First-principles data

| crystal | space group | method | C33 [GPa] | C44 [GPa] | Poisson's ratio (Hill) | longitudinal sound velocity v_l (polycrystalline) [km s⁻¹] | S-wave velocity of the polycrystalline material [km s⁻¹] | Debye temperature Θ_D from the average sound velocity [K] |
|---|---|---|---|---|---|---|---|---|
| Mg6AuAg | #139 | PBEsol | 47.63 | 52.21 | 0.309 | 4.082 | 2.145 | 264.6 |